DFT results

Within r2SCAN, the NbRh2Cu (111) surface (space group P4/mmm) (top layer NbRh2Cu, then NbRh2Cu) is found to have a surface energy of 2.13 J/m².
Within r2SCAN, the (001) surface of Sc2Nb3Ge4 (space group Pnma) (ending in Nb over 2 Ge) is found to have a surface energy of 1.95 J/m².
The (011) surface of K2B12F12 (space group C2/c) (ending in F (out of B2F) over half a plane of F, F (out of 3 F), B, B, BF, F, 2 F (out of 3 F), half a plane of F, 2 B (out of B2F) and BF) was studied in r2SCAN, where its surface energy equals 0.15 J/m².
Within r2SCAN, the thallium(I) nitrate-III (100) surface (space group Pnma) (top layer O, then O and NO2) is found to have a surface energy of 0.19 J/m².
the Hf13S24 (001) surface (space group P-1) (top layer S (out of 4 S), then a half layer of Hf, 3 S (out of 4 S), 2 Hf, 4 S, 2 Hf, 4 S and 3 Hf) was studied in r2SCAN, where its surface energy equals 0.65 J/m².
Within r2SCAN, the Cu2HgSnSe2S2 (001) surface (space group C2) (top layer a half layer of Hg, then Se) is found to have a surface energy of 0.40 J/m².
the Ca3Cu4Si4 (114) surface (space group Immm) (top layer Si, then Si and CaCu) was studied in r2SCAN, where its surface energy equals 1.07 J/m².
Within r2SCAN, the chromium dinitride (0001) surface (space group P63/mmc) (top layer N, then Cr) is found to have a surface energy of 3.23 J/m².
the Zr3Fe (20-1) surface (space group C2/m) (top layer Zr, then ZrFe) was studied in r2SCAN, where its surface energy equals 1.79 J/m².
The (0001) surface of NdZnSn (space group P63/mmc) (ending in half a plane of Nd over Sn) was studied in r2SCAN, where its surface energy equals 1.25 J/m².
The (001) surface of B2S2O9 (space group C2) (ending in O over SO) was studied in r²SCAN+rVV10, where its surface energy equals 0.12 J/m².
the chalcopyrite copper indium telluride (001) surface (top layer a half layer of Te, then CuIn) was studied in r²SCAN+rVV10, where its surface energy equals 0.63 J/m².